| formula | space group | method | result | lab value |
|---|---|---|---|---|
| Cs2LiScI6 | P-3m1 | r2SCAN+rVV10 | ρ 4.51 g/cm3; energy relative to competing phases -13 meV/atom; crystal binding energy relative to isolated atoms 3.22 eV atom⁻¹ | - |
| tetragonal SnLiSb₂ | P4/mmm, No. 123 | r2SCAN+rVV10 | ρ 6.15 g/cm3; energy relative to competing phases 72 meV/atom; crystal binding energy relative to isolated atoms 2.85 eV atom⁻¹; total DOS at the Fermi energy 0.39 per eV per atom | - |
| orthorhombic TiCa₂O₄ | Pbca, No. 61 | PBEsol | ρ 3.72 g/cm3 | - |
| orthorhombic Li₂GeS₃ | Imm2, No. 44 | r2SCAN | ρ 2.51 g/cm3; energy relative to competing phases 16 meV/atom; crystal binding energy relative to isolated atoms 3.66 eV atom⁻¹ | - |
| AgScTe2 | R-3m | r2SCAN+rVV10 | ρ 6.39 g/cm3; energy relative to competing phases 63 meV/atom; crystal binding energy relative to isolated atoms 3.94 eV atom⁻¹ | - |
| orthorhombic FeZrP | Pnma, No. 62 | r2SCAN | ρ 6.77 g/cm3; energy relative to competing phases 22 meV/atom; crystal binding energy relative to isolated atoms 5.60 eV atom⁻¹; total DOS at the Fermi energy 0.41 per eV per atom | - |
| orthorhombic VO₃H₂ | Pmc2₁, No. 26 | r2SCAN+rVV10 | ρ 3.37 g/cm3; energy relative to competing phases 7 meV/atom; crystal binding energy relative to isolated atoms 4.89 eV atom⁻¹ | VO3H2 (duttonite, C2/c): density = 3.24 g/cm³ (calculated from X-ray cell) |
| tetragonal Ca₂CSb | I4/mmm, No. 139 | r2SCAN | ρ 3.41 g/cm3; energy relative to competing phases 24 meV/atom; crystal binding energy relative to isolated atoms 4.41 eV atom⁻¹ | - |
| monoclinic GeCl₂ | C2/c, No. 15 | rev-vdW-DF2 | ρ 2.84 g/cm3; energy relative to competing phases 27 meV/atom | - |
| hexagonal H₃OPbI₃ | P6₃, No. 173 | r2SCAN | ρ 4.24 g/cm3; energy relative to competing phases 17 meV/atom; crystal binding energy relative to isolated atoms 2.75 eV atom⁻¹ | - |
| tetragonal Co₂NbLi | I4/mmm, No. 139 | r2SCAN | ρ 7.12 g/cm3; crystal binding energy relative to isolated atoms 4.30 eV atom⁻¹; total DOS at the Fermi energy 0.339 per eV per atom | - |
| tetragonal GaBa₂O₃F | I4mm, No. 107 | r2SCAN+rVV10 | ρ 6.36 g/cm3; crystal binding energy relative to isolated atoms 5.40 eV atom⁻¹ | - |